DFT results

Task: estimate the WC result for Ge4MoV (space group C2/m).
Answer: density of states within about 0.2 eV of the Fermi energy 0.407 states/eV per atom

Q: What does DSH give for Al2BiP (space group I-42d) (uniaxially strained by -3% along [001])?
A: The calculated band gap is 1.23 eV.

Q: What does r2SCAN give for Cs2F4Sr (space group I4/mmm) ((001) plane strained biaxially by -1%)?
A: The cell volume per atom is 23.6 Å3/atom.

Task: estimate the PBEsol result for CoCuIn2 (space group Imm2).
Answer: mass density 8.782 g/cc, nearest-neighbor distance averaged over all atoms 2.557 Å, a-axis length 2.886 Å, lattice parameter b 4.243 Å, lattice constant c 10.88 Å and ⟨d_NN⟩ (In site, 12-fold coordination) 2.932 Å

Q: What does PBEsol give for Ga2LaPdZn (space group F222)?
A: The cell volume per atom is 19.1 Å3/atom.

Q: What does PET-OMAD-S (machine-learned potential) give for AlGaN2 (space group P3m1) (12 GPa)?
A: The mean κ_lat (T = 300 K) is 198.5 W/(m K), the lattice contribution to the thermal conductivity normal to the c axis at room temperature is 228.9 W/(m K), the c-axis component of the lattice thermal conductivity tensor at room temperature is 137.7 W/(m K) and the isotopically pure lattice thermal conductivity κ_pure at room temperature, averaged over x, y and z is 220.7 W/(m K).

Task: estimate the PBEsol result for AgCuSe4Tl2 (space group I-42m).
Answer: Debye temperature derived from elastic moduli 165.9 K

Q: What does PBEsol give for Cl2HgO2PbSn (space group Cm)?
A: The bulk modulus K is 29 GPa.

Task: estimate the HSE06 result for Cd2In3MgSc6 (space group C2/m).
Answer: density of states within about 0.4 eV of the Fermi energy 0.559 states/eV per atom

Q: What does LAK give for Pd9TaV2 (space group P-3m1) (remark: doubtful: it includes the strain energy of another functional's geometry)?
A: The enthalpy of mixing ΔH_mix from the Pm-3m end members VPd3 and TaPd3 is -73.70 meV atom⁻¹.

Q: What does MS0 give for AgAuCu2Sn2 (space group I4mm) (remark: doubtful: it includes the strain energy of another functional's geometry)?
A: The ΔH_f is -0.08 eV atom⁻¹.

Task: estimate the MACE-MPA-0+D3(BJ) (machine-learned potential) result for Ba3O8Sr (space group Immm).
Answer: cell volume per atom 16.5 Å3/atom